DFT-PBE run on orthorhombic ordered Ge₀.₀₆₂₅Si₀.₉₃₇₅ (space group Amm2), -2.4% equibiaxial strain in (010), other strain components zero finished: calculated band-gap energy = 0.23 eV
DFT-PBE run on LiNbO3 (space group C2/m) finished: calculated band-gap energy = 3.60 eV [observed: LiNbO3 (trigonal, R3c): band gap 4.0 eV]
r2SCAN+rVV10 run on α-quartz SiO2 (space group P3221) finished: calculated band-gap energy = 6.21 eV [observed: band gap 9.0 eV (quartz, approximate)]
AM05 run on Ga3As2Sb (space group I-4m2) (remark: doubtful: the gap is so narrow that the bands may be crossed or inverted) finished: calculated band-gap energy = 0.04 eV